First-principles data

Task: estimate the HSEsol result for the (010) TaNb₂Mo₃ surface (space group No. 38) (d_slab = 6.4 Å).
Answer: work function 3.7 eV

Task: estimate the optPBE-vdW result for the (110) Nb₂MoCo surface (space group No. 225) (d_slab = 4.4 Å).
Answer: work function 4.4 eV

Q: What does PBEsol give for Zn substituting for In in a sheet of In2Po5 (1 in 10)?
A: The work function is 4.7 eV.

Q: What does r2SCAN give for the (110) MoMn₂Ga surface (space group No. 123) (d_slab = 6.3 Å) (remark: doubtful)?
A: The work function is 4.4 eV.

Q: What does r2SCAN+rVV10 give for the (110) Sc₂HfIn₃ surface (space group No. 123) (d_slab = 8.9 Å)?
A: The work function is 3.9 eV.

Q: What does r2SCAN give for a (100) film of Rh₂AgSn₂ (film thickness ~11 Å, plane indexed on the ordered lattice, Ir replacing the outermost Rh atoms)?
A: The work function is 4.7 eV.

Q: What does r2SCAN give for the (010) CrAs₂ surface (space group No. 36) (d_slab = 22.7 Å)?
A: The work function is 4.9 eV.

Q: What does LDA give for the (101) ScV₂Ga₄ surface (space group No. 139) (d_slab = 12.0 Å)?
A: The work function is 4.9 eV.

Task: estimate the r2SCAN+SOC result for the (110) surface of BaPdSn (space group P213) (10.0 Å film).
Answer: work function 2.6 eV

Task: estimate the r2SCAN result for the (110) Ti₂RuNi₂Al₅ surface (space group No. 123) (d_slab = 6.2 Å).
Answer: work function 4.4 eV

Q: What does LDA give for the (010) IrTe₅ surface (space group No. 12) (d_slab = 6.1 Å)?
A: The work function is 4.9 eV.

Task: estimate the SOGGA result for a (110) film of VIr₈ (approximately 11 Å thick, {100} in cubic notation, with copper replacing the outermost iridium).
Answer: work function 4.3 eV

Q: What does r2SCAN give for the (110) Sc₂Ag₃Ga₂ surface (space group No. 65) (d_slab = 12.0 Å) (remark: doubtful: the differences between the cells may be largely numerical noise or rounding)?
A: The work function is 3.9 eV.

Q: What does r2SCAN give for a (001) film of ScGaAl (film thickness ~8 Å, plane indexed on the ordered lattice, Cd replacing the outermost Ga atoms)?
A: The work function is 3.7 eV.

Task: estimate the HSE06+D3(BJ) result for a sheet of Hf₂TaS₃Se₃ (space group No. 146) (1 layer thick) (remark: doubtful).
Answer: work function 4.9 eV

Task: estimate the BLYP result for the (101) CoGe₂ surface (space group No. 140) (d_slab = 9.4 Å).
Answer: work function 4.1 eV

Q: What does LDA give for a sheet of AgBrCl (space group Cm) (2 layers) (remark: doubtful)?
A: The work function is 6.5 eV.

Q: What does PBEsol give for the (110) Rb₂LaOsO₆ surface (space group No. 225) (d_slab = 6.0 Å)?
A: The work function is 3.4 eV.

Task: estimate the LDA result for the (11-20) surface of SrAgIn2 (space group R-3m) (4.7 Å film).
Answer: work function 3.9 eV

Q: What does BEEF-vdW give for the (100) surface of Sr2Ca2Bi2S (space group I4/mmm) (12.9 Å film)?
A: The work function is 3.4 eV.

Q: What does HSE06 give for a (110) film of Sc2CuS (about 10 Å thick (on the ordered crystal's own axes))?
A: The work function is 3.0 eV.

Q: What does r2SCAN give for the (11-20) surface of 4H-Ag (space group P63/mmc) (5.7 Å film)?
A: The work function is 4.1 eV.
In experiments on Ag (phase not stated), the work function is 4.3 eV (vacuum work function).

Q: What does HISS+SOC give for a (010) film of Al2Cu (about 8 Å thick ({110} on the underlying cubic axes))?
A: The work function is 4.3 eV.

Q: What does HISS give for the (110) VMo₃ surface (space group No. 225) (d_slab = 8.7 Å)?
A: The work function is 4.7 eV.